Calculated properties

When Hf2ZrNi3PdAs4 (Cm) is calculated with r2SCAN+rVV10, the m_e* is 0.62 m_0. When a sheet of SnSSe (C2/c) (2-layer-thick film) is calculated with rVV10 (remark: doubtful), the m_e* is 0.37 m_0. When CuCdHgAlS4 (I-4) is calculated with DFT-PBEsol, the m_e* is 0.10 m_0. When Y2VAsO8 (I-4m2) is calculated with DFT-PBEsol, the m_e* is 2.13 m_0. We ran DFT-HSE06 on a sheet of Mg2MnCl6 (C2/m) (1 ML) and found that its m_e* is 1.24 m_0. When La4InGa3O12 (P-1) is calculated with DFT-PBEsol, the m_e* is 0.53 m_0. When Na2GaBO4 (I-4) is calculated with TASK, the m_e* is 0.53 m_0. We ran DFT-r2SCAN on Y2AlGaO6 (P2_1/c) and found that its m_e* is 0.51 m_0. We ran DFT-PBEsol on cadmium metastannate (CdSnO3) (R3c) and found that its m_e* is 0.15 m_0. We ran rVV10 on a sheet of ScSbSeTe2 (C2/m) (1 ML) and found that its m_e* is 0.49 m_0. We ran HLE16 on Ca3SnPb2Hg3O6Cl6 (Cm) and found that its m_e* is 1.09 m_0. When Y4Cu4O4Se3S (I4mm) is calculated with r2SCAN+rVV10, the m_e* is 0.29 m_0. We ran DFT-PBEsol on YAlCO (R-3m) and found that its m_e* is 0.37 m_0. When Ca2MgAsSb (Cmc2_1) is calculated with DFT-PBEsol, the m_e* is 0.30 m_0. When Ca4GeTe5 (I4) is calculated with DFT-r2SCAN (remark: doubtful), the m_e* is 0.43 m_0. We ran mTASK on Rb6TaNbSe6Te2 (Cm) and found that its m_e* is 2.33 m_0. We ran DFT-r2SCAN on Be2Sn2PAs3 (C2) and found that its m_e* is 0.31 m_0. When CsRb3Au4 (R-3m) is calculated with DFT-PBEsol (remark: doubtful: the gap is so narrow that the bands may be inverted), the m_e* is 0.22 m_0. We ran DFT-r2SCAN on Sr2In3GaS8 (P222) (remark: doubtful) and found that its m_e* is 0.42 m_0. When Cs2Rb2OAt2 (I4/mmm) is calculated with optB86b-vdW, the m_e* is 0.29 m_0. We ran rVV10 on Te2As2Se (R-3m) (remark: doubtful: the gap is so narrow that the bands may be inverted) and found that its m_e* is 0.07 m_0. When Al2B4N5P (R3) is calculated with TASK, the m_e* is 0.93 m_0. When ZrBrCl (R3m) is calculated with BEEF-vdW, the m_e* is 0.79 m_0. When BaSbAsO6 (P312) is calculated with DFT-PBEsol, the m_e* is 0.44 m_0.